| Formula | System | Method | Remark | Mean Bader charge on the bonded Si neighbors before the kick [e] |
|---|---|---|---|---|
| clean Si(100)-p(2×2) buckled-dimer surface after addition of 13.5 H atoms per nm² | recoil ejection of H from the surface, outermost H atom with 1 H-Si bond to the surface, recoil along the outward surface normal, 1.18 nm² cell, 0 K | DFT-r2SCAN | Bader's method divides the host's own bonds unreliably | 1.96 |